Computed values

GGA-PBEsol gives polar orthorhombic Hf$_{0.5}$Zr$_{0.5}$O$_{2}$ (space group 29) with cation-site Ca at 6.25% and compensating O vacancies on 3.12% of the O sublattice (uniform cation-plane-crossing switching path through Pbcm (oxygen crosses), (001) film, ε$_{biax}$ = -2%, one quasirandom Hf$_{15}$Zr$_{15}$Ca$_{2}$O$_{62}$ cell) (remark: not checked against measurements) a polarization reversal barrier of 122.6 meV per formula unit, an energy of the polarization-reversed state with respect to the starting state, for a fixed dopant arrangement of 1.1 meV per formula unit and a spontaneous polarization P$_{s}$ (half the switched charge along c) of 63.6 μC/cm².
GGA-PBEsol predicts that polar orthorhombic (Pca21) HfO2 with Y on 6.25% of the cation sites, Gd on 6.25% of the cation sites and compensating vacancies on 3.12% of the O sites (stress-free, one quasi-random Hf28Y2Gd2O62 cell, uniform polarization reversal with oxygen crossing the cation planes, through Pbcm) (remark: not checked against measurements) has a polarization reversal barrier of 176.8 meV per formula unit, an energy of the polarization-reversed state with respect to the starting state, for a fixed dopant arrangement of 21.4 meV per formula unit and a spontaneous polarization P$_{s}$ (half the switched charge along c) of 69.5 μC/cm².